Calculated properties

With DFT-PBE, we obtain for N substituting for O (next to 1 Si) in HfSn2SiO8 (Cmmm) (1 in 16) a net magnetic moment of the simulation cell (spin only) of 1 μ_B and a largest local spin magnetic moment μ_spin of 0.845 μ_B. Calculations on WMo2O9 (No. 65) with DFT-PBE yield a largest normal-mode wavenumber at the simulation cell's Brillouin-zone center of 902.9 1/cm. Calculations on N substituting for O (site 2 of 3) in HfSi3O8 (C2/m) (6.25% N) with DFT-PBEsol yield a theoretical maximum gap around the Fermi energy of 2.618 eV and a theoretical energy gap between occupied and unoccupied states of 0.565 eV. Calculations on Ir7Sc4Si6 (No. 229) with DFT-r2SCAN yield an a of 8.023 angstrom.